Calculated properties

Calculations on Sc4GeAsTe2 (P2/m, no. 10) with r2SCAN+SOC yield a density of states within about 0.4 eV of the Fermi level of 0.343 states/eV per atom.
Calculations on Sn substituting for P (site 1 of 2) in NaP4N7 (C2/c) (1 in 16) with HSE06 yield a lattice constant a of 12.48 Å, a lattice constant b of 8.621 Å, a lattice constant c of 5.176 Å, a mean distance from the doped site to its 4 nearest neighbours of 1.988 Å and a change in volume per atom of 2.300 %.
Calculations on Sc3Zr2N4 (R-3m) with LDA yield a density of states within about 0.2 eV of the Fermi level of 0.335 states/eV per atom.
With HSE06, we obtain for CaLa2Ag5Au (Amm2, no. 38) a density of states within about 0.4 eV of the Fermi level of 0.555 states/eV per atom and an energy of mixing from CaLa2Ag6 and CaLa2Au6 in the P6/mmm structure of -13.28 meV/atom.
Calculations on the (010) surface of Hf2NiP (P21/m) (5.3 Å film) with PBEsol yield a work function of 3.71 eV.
With HSE12s, we obtain for a (010) slab of In2ZrF6 (C2/m, no. 12) (3.9 Å film) a theoretical band gap of 4.73 eV.
With PBEsol, we obtain for MgCe6Sn (P4/mmm, no. 123) a volume of 25.7 Å³ per atom.
Calculations on the (100) surface of Na2CdTiO4 (I-4) (5.1 Å film) with LDA (remark: doubtful: it includes the strain energy of another functional's geometry) yield a surface energy of 0.81 J/m².
With WC, we obtain for a (110) slab of MnPd8 (I4/mmm, no. 139) (11.6 Å film) a work function of 5.07 eV.
Calculations on Ba8Pd3Cu (R-3m, no. 166) with r2SCAN yield a density of states within about 0.4 eV of the Fermi level of 0.772 states/eV per atom.
Calculations on a Se dopant on a Te site (Se_Te) (site 3 of 8) in HfZr2PtTe8 (P3m1, no. 156) (1 in 32) with GAM (remark: doubtful: it includes the strain energy of another functional's geometry) yield a substitution energy of -0.63 eV.
Calculations on a (100) slab of NbVN2 (Imm2, no. 44) (7.1 Å film) with r2SCAN yield a magnetic moment of 0.20 μB per atom.
With PBEsol, we obtain for Mg2PbGe3Sn2Se8 (C2/m, no. 12) a formation energy of -0.54 eV per atom.
Calculations on a neutral S vacancy (V_S) (site 3 of 3) in Mo3ReS6Te2 (Pmm2, no. 25) (24-atom cell, from the pure elements) with GAM (remark: doubtful: it includes the strain energy of another functional's geometry) yield a formation energy of 2.22 eV.
Calculations on neutral interstitial Ba (Ba_i) in Ba2Zn3Ga4Sn (P-4m2, no. 115) (30-atom cell, from the pure elements) with SOGGA (remark: doubtful: it includes the strain energy of another functional's geometry) yield a formation energy of 1.81 eV.
Calculations on a N dopant on an O site (N_O) (3-fold site) in ordered Mg1.5Zn0.5SiO4 (R-3m, no. 166) (1 in 16) with PBEsol yield a net spin moment of the cell of 1 μB and a largest spin moment on one atom of 0.493 μB.
Calculations on a free-standing 2D crystal of AgCrO3F (C2/m, no. 12) (2 layers) with HSEsol yield an electron affinity of 5.55 eV.
With PET-OMat-S (machine-learned potential), we obtain for YScS3 (Cmcm) a volume of 20.8 Å³ per atom.
Calculations on a neutral Pt vacancy (V_Pt) in HfFe4Pt (F-43m, no. 216) (24-atom cell) with HSE06 yield a density of states within about 0.4 eV of the Fermi level of 0.479 states/eV per atom, a spin polarisation near the Fermi level of -28.45 % and a largest spin moment on one atom of 3.038 μB.
With PBEsol, we obtain for the (010) surface of Cd2Zn3S5 (Cm) (5.8 Å film) a surface energy of 0.50 J/m².
Calculations on FrLiMgTe2 (I-4m2, no. 119) with HISS yield a theoretical smallest direct gap of 3.439 eV.
Calculations on a neutral Pt vacancy (V_Pt) in Ba3PtO4 (I4/mmm, no. 139) (32-atom cell, from the pure elements) with PBEsol yield a formation energy of 1.91 eV.
With PBEsol, we obtain for a (001) slab of HfTi2Sb (Cmcm, no. 63) (5.9 Å film) a surface energy of 2.01 J/m².
With PET-OMat-S (machine-learned potential), we obtain for a (110) slab of LaScGa2 (Fm-3m, no. 225) (7.5 Å film) a surface energy of 0.91 J/m².
With PBEsol, we obtain for a (110) slab of Gd2Ge2O7 (C2/m, no. 12) (11.1 Å film) a mean distance to the nearest neighbour of 1.841 Å, a distance between the film's outermost nuclei of 9.928 Å and a shortest distance between two atoms of 1.735 Å.
Calculations on a neutral interstitial H atom (H_i) in HfAgZn (I4mm, no. 107) (27-atom cell, from the pure elements) with SCAN+rVV10 (remark: doubtful: it includes the strain energy of another functional's geometry) yield a formation energy of -0.28 eV.
Calculations on Fe4Ni5 (I4/mmm) with EAM (force field) yield a shear modulus (Hill average) of 138.8 GPa, a Young's modulus (Hill average) of 356.6 GPa, an elastic constant C11 of 538.2 GPa, an elastic constant C12 of 64.97 GPa, an elastic constant C13 of 222.7 GPa and an elastic constant C33 of 387.3 GPa.
With PET-OMat-S (machine-learned potential), we obtain for MnPdAl2 (P4/mmm, no. 123) (remark: without LO-TO splitting) a highest zone-center phonon of 308 cm⁻¹.
Calculations on a (110) slab of Sc3Ru2Ni (P4/mmm, no. 123) (4.5 Å film) with WC yield a work function of 3.60 eV.
With PBEsol, we obtain for Si2Ge (P43212) a formation energy of 0.14 eV per atom.
Calculations on a neutral Cd vacancy (V_Cd) (site 3 of 3) in ordered Cd0.75Zn0.25Se0.5Te0.5 (Pm, no. 6) (32-atom cell) with PBEsol (remark: doubtful: the moment doesn't fit the electron count, so bands are partly filled on this k-mesh) yield a net spin moment of the cell of 0.584 μB and a largest spin moment on one atom of 0.086 μB.
With PBEsol+D3(BJ), we obtain for a (11-20) slab of SrCaNI (R-3m, no. 166) (7.7 Å film) an electron affinity of 1.73 eV.